the gas-phase dissociation ZnEtI → ZnEt + I; r2SCAN-D4//ωB97X-D3(BJ) (remark: not checked against measurements); bond cleavage energy at 0 K 3.41 eV
InGaZnO₄ (amorphous), In atom (neighbours O at 2.10, 2.15, 2.18, 2.23, 2.24 and 2.34 Å; nearest metal Ga at 2.98 Å; 4.17 Å from the defect) at interstitial H (charge 0; as H on metal; nearest metals Zn at 1.7 Å, In at 1.9 Å, Ga at 2.8 Å, Zn at 2.8 Å and In at 2.9 Å); LAK on r2SCAN geometries (remark: a learned potential made the glass; the structure isn't a minimum in HSE06; this form is never the stable one in HSE06); s-projected atomic spin population (PAW sphere) -0.002 electrons; l = 1 projected spin population in the atom's PAW augmentation sphere -0.001 electrons; d-projected spin population within the atomic PAW sphere 0.000 electrons
pristine Mo(110), Mo(CO)6 adsorbed on a full inhibitor layer of bis(dimethylamino)dimethylsilane (bound by SiMe2(NMe2)2 → SiC6H17N2* + ½ H2; 2.0 per nm²), less one molecule per cell,, supercell area of 1.54 nm²; r2SCAN+rVV10 (remark: not checked against measurements); adsorption energy for molecular (undissociated) adsorption, negative if favorable -0.63 eV
beta-silicon nitride, O–O defect pair (O_N–Oᵢ), charge -3, on the N site with 3 Si at 1.73 to 1.74 Å, atom: O with 3 Si at 1.72 to 1.82 Å and 1 N at 2.18 Å, part of the defect; r²SCAN; O Bader charge q (ground state) -1.67 e
pristine Cu(111), reaction Ru(EtCp)2 → C14H17Ru* + H* (by C-H scission; Ru(EtCp)2 = bis(ethylcyclopentadienyl)ruthenium) at a full inhibitor layer of ethanethiol (bound by EtSH → C2H5S* + ½ H2; 6.1 per nm²), less one molecule per cell,, at a gas pressure of 10 Pa, in a 1.48 nm² simulation cell; transition-state theory on optB88-vdW//r2SCAN+rVV10 (remark: not checked against measurements; assumes that the H is carried off; with estimated vibrations); log10 of net reaction events per site per second at 150 °C, disregarding competing reactions -8.4; log10 of net reaction events per site per second at 250 °C, disregarding competing reactions -6.9; log10 of net reaction events per site per second at 350 °C, disregarding competing reactions -5.9
α-aluminum oxide, Al-site Ga (GaAl), net magnetization 1 μB (q = +1), 0 μB (q = 0); DD-r2SCAN (remark: from an extrapolated curve; such values missed their lab check); lattice relaxation energy in charge state +1, starting from the relaxed structure of charge state 0 1.53 eV; Huang–Rhys factor for lattice relaxation after the charge-state change 0 → +1, evaluated in charge state +1 27
aqueous oxidation of the Si-Si bond of Si(AsH2)(SiH3)(OH)-SiH3 (a cluster model of silicon with arsenic) by HO2⁻, stepwise oxidative pathway, 1 M etchant, 3 added explicit waters; ωB97M-V/C-PCM//B3LYP-D4 (remark: this method missed its lab check); overall free-energy barrier ΔG‡ (25 °C, largest climb from the reactants or any earlier minimum) 28.3 kJ mol⁻¹; log10 of the Eyring rate constant per bond (s⁻¹) at 25 °C and 1 M etchant 7.8
scandium-doped tetragonal ZrO₂ (space group P42/nmc) with Sc on 18.8% of its cation sites and compensating vacancies on 4.69% of its O sites, stress-free, Zr₂₆Sc₆O₆₁ SQS supercell, one configuration; r2SCAN+rVV10 (remark: not checked against measurements); arithmetic mean of the Voigt and Reuss bulk moduli 203 GPa; Hill-averaged shear modulus 82 GPa